the transition state of the gas-phase protolysis Ni(CH2CHCH2)Cp + (CH3)2NNH2 → Ni(CH3N(CH3)NH)Cp + CH3CHCH2, singlet path by ωB97X-D3(BJ) -> H-C distance (forming bond) 1.34 Å, H-C Mayer bond order (forming bond) 0.60
transition state of the gas-phase protolysis Pt(CH3)2(cod) + PH3 → Pt(CH3)(PH2)(cod) + CH4, singlet path, step 1 of 2; cod: 1,5-cyclooctadiene by ωB97X-D3(BJ) -> H-C distance (bond that the reaction forms) 2.55 Å, H-C Mayer bond order (bond that the reaction forms) 0.00
gas-phase protonolysis TS for B(CH3)3 + PH3 → CH3B(CH3)PH2 + CH4, singlet reaction channel by ωB97X-D3(BJ) -> H-C distance (forming bond) 1.45 Å, H-C Mayer bond order (forming bond) 0.32
pre-reactive complex for the protonolysis reaction Ga(CH3O)(CH3)2 + CH3OH → Ga(CH3O)2(CH3) + CH4 in the gas phase, singlet state by ωB97X-D3(BJ) -> H-C distance (bond that the reaction forms) 3.49 Å, H-C Mayer bond order (bond that the reaction forms) 0.00
gas-phase protonolysis TS for Rh(CH2CHCH2)(CO)2 + CH3SH → Rh(CH3S)(CO)2 + CH3CHCH2, singlet reaction channel by ωB97X-D3(BJ) -> H-C distance (forming bond) 1.43 Å, H-C Mayer bond order (forming bond) 0.43
transition state of the gas-phase protolysis MnCp2 + HBr → MnCpBr + CpH, sextet path by ωB97X-D3(BJ) -> H-C distance (forming bond) 1.96 Å, H-C Mayer bond order (forming bond) 0.11
gas-phase protonolysis TS for SiClF(CH3)2 + HF → SiClF2CH3 + CH4, singlet reaction channel by ωB97X-D3(BJ) -> H-C distance (forming bond) 1.31 Å, H-C Mayer bond order (forming bond) 0.46
transition state of the gas-phase reaction Hf(MeCp)2(CH3)2 + Si(OH)(CH3)(OSiH3)2 → Hf(OSi(CH3)(OSiH3)2)(MeCp)(CH3)2 + MeCpH, singlet path; second reactant: a molecular model of a silanol beside a methyl; surface modeled: a low-k organosilicate; MeCpH: 1-methylcyclopentadiene by ωB97X-D3(BJ) -> H-C distance (forming bond) 1.40 Å, H-C Mayer bond order (forming bond) 0.50